With rev-vdW-DF2, we obtain for the band of the C-H stretch of CH bonded to two C and Ru (5 modes per cell) at the reacting site before the step O-H* + O-Ru(C5H5)* → (O)2Ru* + CpH (earlier: RuCp2 binds at O-H and loses Cp as CpH) on a-SiO₂ (4.1 OH/nm²) (A_cell = 1.5 nm²) (remark: such values missed their lab check in r2SCAN+rVV10; one small patch, and a learned potential made the glass) an intensity-weighted harmonic frequency ΣI_iω_i/ΣI_i of 3122 cm⁻¹.